DFT results

When SrMg2As2 (P-3m1, no. 164) is calculated with TASK, the calculated Eg^dir − Eg (TASK) is 0.85 eV.
When InGa5N6 (P31m, no. 157) (temperature: 300) is calculated with Boltzmann equation in PET-MAD, on a structure that the potential relaxed and DFT didn't, the isotropic average of the lattice thermal conductivity κl at room temperature from MLP-based BTE calculations is 83.20 W m-1 K-1, the BTE-calculated κ_latt in the direction of easiest heat flow at room temperature (ML interatomic potential) is 89.16 W m-1 K-1, the lowest directional lattice thermal conductivity at room temperature from the Boltzmann transport equation with a machine-learning interatomic potential is 80.22 W m-1 K-1, the max-to-min anisotropy ratio of the phonon thermal conductivity at room temperature from BTE calculations with a machine-learned force field is 1.11, the isotopically pure mean κL at room temperature (MLIP, BTE) is 92.04 W m-1 K-1 and the mean relative phonon linewidth at room temperature (BTE, machine-learning potential) is 0.25 %.
When the (100) surface of MgZnBr4 (I4_1cd, no. 110) is calculated with DFT-r2SCAN, the ionization energy is 6.7 eV.
When NaHoF4 (I4_1/a, no. 88) is calculated with r2SCAN0, the static dielectric constant ε0 is 7.
We ran harmonic phonons (r2SCAN+U, with PBEsol+U's Born charges) on Li2CrO3 (C2/c, no. 15) and found that its lowest q = 0 optical phonon wavenumber at the r2SCAN+U level (negative for an unstable mode) is 188 1/cm, its centroid of the r2SCAN+U phonon DOS is 417 1/cm, its vibrational zero-point energy at the r2SCAN+U level is 77.5 meV/atom and its upper limit of the r²SCAN+U phonon spectrum is 880 1/cm.
We ran DFT-PBEsol on YBeSi (P6_3/mmc, no. 194) and found that its volume per atom is 17 Å³ per atom.
We ran DFT-r2SCAN on KNiF5 (Pna2_1, no. 33) (without spin polarization) and found that its ΔHf is -2.2 eV atom⁻¹.
We ran DFT-r2SCAN on Ti2Os2Ir2ZnSi (R-3m, no. 166) and found that its D_calc is 14.36 g/cm3, its signed distance to the hull of all other phases (positive above) is 9 meV/atom, its atomization energy per atom is 6.46 eV atom⁻¹ and its DOS at the Fermi level is 0.01 per eV per atom.
When Zn2BiSb3 (P21/c) is calculated with DFT-HSE06, the calculated minimum direct band gap is 0.59 eV.
We ran DFT-r2SCAN on Mg2Hf3N4 (R-3m, no. 166) and found that its rigidity modulus is 82 GPa and its E-modulus is 211 GPa.
When ZnGeN2 (I-42d) is calculated with r2SCAN+rVV10, the ΔHf is -0.4 eV atom⁻¹.
When Ti4Ir3 (C2/m, no. 12) is calculated with DFT-PBEsol, the net magnetization is 0.0 μB/atom.
When Ta2VW2C2 (I4/mmm, no. 139) is calculated with DFT-PBEsol, the ΔHf is -0.3 eV atom⁻¹.
We ran the Boltzmann equation for a metal (on r2SCAN's electron-phonon coupling, with PBEsol's spin-orbit correction) on LuScSbAs (R3m, no. 160) (spin-orbit: if heavy) and found that its ρph(300 K) from r2SCAN with any SOC correction is 21.83 uOhm cm, its r2SCAN electron-phonon resistivity at room temperature in the lowest-resistivity direction, including any SOC correction is 21.26 uOhm cm, its r2SCAN electrical resistivity anisotropy ratio (max/min, including any SOC correction) is 1.09, its r2SCAN electron mean free path at room temperature, including any spin-orbit correction is 23.2 nm, its electron momentum relaxation time at room temperature (Drude model) is 33.8 fs and its electrical resistivity of a square nanowire 8 nm wide at room temperature (r2SCAN, with any SOC correction) is 80.6 uOhm cm.
When Be2SeS (R3m, no. 160) (temperature: 300) is calculated with Boltzmann equation in PET-MAD, on a structure that the potential relaxed and DFT didn't, the isotropic average of the lattice thermal conductivity κl at room temperature from MLP-based BTE calculations is 74.00 W m-1 K-1, the BTE-calculated κ_latt in the direction of easiest heat flow at room temperature (ML interatomic potential) is 83.89 W m-1 K-1, the lowest directional lattice thermal conductivity at room temperature from the Boltzmann transport equation with a machine-learning interatomic potential is 54.23 W m-1 K-1, the max-to-min anisotropy ratio of the phonon thermal conductivity at room temperature from BTE calculations with a machine-learned force field is 1.55, the isotopically pure mean κL at room temperature (MLIP, BTE) is 100.51 W m-1 K-1 and the mean relative phonon linewidth at room temperature (BTE, machine-learning potential) is 0.28 %.
When CaHfS3 (Pnma) is calculated with r2SCAN+rVV10, the D_calc is 4.84 g/cm3, the signed distance to the hull of all other phases (positive above) is 19 meV/atom and the atomization energy per atom is 5.69 eV atom⁻¹.
When ScTi4Ni4CuSn5 (R3m, no. 160) is calculated with DFT-HSE06, the net magnetization is 0.0 μB/atom.
When Ag3TaTe4 (P-43m, no. 215) (temperature: 300) is calculated with r2SCAN+rVV10, the lattice contribution to the thermal conductivity at room temperature, maximized over direction (Boltzmann equation, r2SCAN functional) is 2.23 W m-1 K-1, the κL (avg., isotopically pure, 300 K, r2SCAN-BTE) is 2.24 W m-1 K-1, the relative weight of four-phonon processes in the scattering of heat-conducting phonons at room temperature (r2SCAN Boltzmann transport) is 33.3 %, the Λ50 at room temperature (phonon BTE, r2SCAN) is 87.1 nm, the aa component of the lattice thermal conductivity tensor at room temperature (BTE with r2SCAN force constants) is 2.23 W m-1 K-1 and the BTE-calculated b-direction phonon thermal conductivity κph at room temperature in r2SCAN is 2.23 W m-1 K-1.
In experiments on PbTiO3 (P4mm), the thermal conductivity is 2 W/(m K) (single crystal). When tetragonal PbTiO3 (P4mm) is calculated with DFT-r2SCAN, the aa component of the lattice thermal conductivity tensor at room temperature (BTE with r2SCAN force constants) is 6.66 W m-1 K-1, the BTE-calculated b-direction phonon thermal conductivity κph at room temperature in r2SCAN is 6.66 W m-1 K-1, the lattice thermal conductivity along the c axis at room temperature (BTE, r2SCAN) is 3.69 W m-1 K-1, the Λ50 at room temperature (phonon BTE, r2SCAN) is 24.0 nm, the κL (avg., isotopically pure, 300 K, r2SCAN-BTE) is 5.69 W m-1 K-1 and the relative weight of four-phonon processes in the scattering of heat-conducting phonons at room temperature (r2SCAN Boltzmann transport) is 14.0 %.
We ran Boltzmann equation in r2SCAN, with S's mass set to 79 on Ba3V2S8 (I-43d, no. 220) (temperature: 300, mass of: S, mass: 79.0) and found that its directionally averaged κL at room temperature from the r2SCAN phonon BTE with one element's mass altered is 0.35 W m-1 K-1, its maximum directional κL at room temperature from the r2SCAN phonon Boltzmann transport equation with one element's mass modified is 0.35 W m-1 K-1, its lattice thermal conductivity along the least conductive direction at room temperature (BTE, r2SCAN, one element's atomic mass modified) is 0.35 W m-1 K-1, its ratio of maximum to minimum directional lattice thermal conductivity at room temperature from the Boltzmann transport equation with r2SCAN and an altered atomic mass for one element is 1.00, its isotopically pure average lattice thermal conductivity at room temperature (r2SCAN, BTE, one element's mass changed) is 0.35 W m-1 K-1 and its mean relative phonon linewidth at room temperature (BTE, r2SCAN, one element's mass changed) is 4.39 %.
We ran r2SCAN+rVV10 on the (120) surface of MgBe4S5 (I-4, no. 82) and found that its ionization energy is 6.7 eV.
We ran DFT-HSE06 on BaZnOSe (Cmcm, no. 63) and found that its dominant Raman peak frequency from the HSE06 hybrid functional is 137 1/cm, its absolute Raman efficiency of the dominant line above 50 cm⁻¹ at the HSE06 level is 190.7 10⁻⁹ per cm and steradian, its HSE06-calculated total Raman efficiency S_tot for shifts above 50 cm⁻¹ without LO lines is 382.5 10⁻⁹ per cm and steradian, its area of the most intense Raman band as a percentage of the total spectral area (HSE06) is 50 % and its HSE06 maximum zone-center phonon frequency without the non-analytical term correction is 606 1/cm.
When the (211) surface of V2C (Pnma) is calculated with DFT-r2SCAN, the surface formation energy is 3.3 J/m2.
When Y2O2Te (I4/mmm, no. 139) (temperature: 300, grain: 20) is calculated with Boltzmann equation in PET-MAD, on a structure that the potential relaxed and DFT didn't, the κC/(κP + κC) at room temperature (phonon BTE, ML potential) is 1.16 %, the Γ_4ph/Γ_total of heat-carrying modes (300 K, BTE, ML potential) is 9.7 %, the phonon mean free path at which the normalized cumulative κL reaches 0.5 (BTE with an MLFF, T = 300 K) is 20.1 nm, the κ_lat (a axis, 300 K, MLIP-BTE) is 14.03 W m-1 K-1, the κph,b (300 K, MLIP + BTE) is 14.03 W m-1 K-1 and the lattice thermal conductivity κL in the c direction at room temperature from the phonon BTE with a machine learning interatomic potential is 5.13 W m-1 K-1.
We ran DFT-HSE06 on Tl2Ag2HgZn3As4Se12 (C2, no. 5) (temperature: 300) and found that its lattice thermal cond. κ_latt ∥ c (T = 300 K, HSE06, Boltzmann eq.) is 0.25 W m-1 K-1.
We ran r2SCAN+rVV10 on NaSn2As2 (R-3m, no. 166) and found that its ωp,a is 3.06 eV, its plasma frequency along the b axis is 3.06 eV, its plasma energy along the c direction is 1.97 eV and its largest principal value of the plasma frequency tensor is 3.06 eV.
We ran DFT-HSE06 on NaGa3SnP4 (P3m1, no. 156) and found that its net magnetization is 0.0 μB/atom.
We ran r2SCAN+rVV10, for the best-conducting or the mean polarisation on In3Ta2O6 (P63/mcm) and found that its lowest plasmon excitation energy (polarization-averaged or polarized along the best-conducting direction) is 3.71 eV.
When RbB4N4 (P-6m2, no. 187) (wavelength: 1550, thickness: 10) is calculated with r2SCAN, from the optical spectrum, the plasma frequency of the Drude term is 2.43 eV.
When Na5Nd4Ge4O16F (I-4, no. 82) is calculated with DFT-r2SCAN, the ΔHf is -2.6 eV atom⁻¹.
When AcHO (P4/nmm) is calculated with DFT-r2SCAN, the B0 is 60 GPa.
We ran DFT-r2SCAN on the (001) surface of NaCa2PbSe3Br (Pmmm) and found that its surface formation energy is 0.3 J/m2.